Computed values

crystal, symmetry, case, method, remark, result
ilmenite CdSnO₃, -, "Lu-on-Cd substitution, 1 of 8 replaced", r²SCAN, -, "a 5.496 Å; c 15.04 Å; ⟨dNN⟩ (dopant site, 6-fold coordination) 2.261 Å; relative change in volume per atom 0.887 %"
Ruddlesden-Popper Ba₂SnO₄, -, "Si-on-O substitution (next to 1 Sn), 1 of 20 replaced", DD-r2SCANH, -, computed maximum gap around the Fermi energy 2.817 eV; computed HOMO-LUMO energy gap ΔEHL 2.817 eV; net spin magnetisation per cell 2 μ_B; largest on-site spin moment 0.766 μ_B
Ca₂ZnN₂, I4/mmm, -, PBEsol, doubtful, ε(0) 15.5
alpha-UO₃, P3̄m1, "neutral U vacancy defect, 36-atom supercell", OFR2, -, net spin magnetisation per cell 6 μ_B; largest on-site spin moment 0.571 μ_B
Tl5Cl3Br2, C2/m, -, r²SCAN, -, formation energy from the elements -1.11 eV/atom
ZrNbTe4, C2/m, "sheet, 1 layer", HSEsol, -, computed Eg 0.00 eV
Y₈As₄PSe₃, R3̄m, "neutral As self-interstitial, 32-atom supercell", r2SCAN+D3(BJ)-ATM, -, electronic density of states near the Fermi level (within about 0.4 eV) 0.253 states/eV per atom
Cd₄SnSe₅, I4/mmm, "(100) surface, 8.0 Å thin film", r²SCAN, -, γ_surf 0.32 J/m²